DFT results

reaction Co(CO)3(NO)* → Co(CO)3* + NO* on the Co/Si termination of CoSi(100) precovered by CO at 3.4 per nm², 1.17 nm² cell by rev-vdW-DF2 (remark: the barrier may be too high, as the path starts above the reactants' lowest state) → Co-N separation at the saddle point for the dissociating bond 2.37 Å, magnitude of the TS imaginary frequency with the slab atoms held fixed 98 cm⁻¹, net adsorbate charge at the transition state from Bader analysis -1.16 e, ZPE difference between transition state and initial state -0.04 eV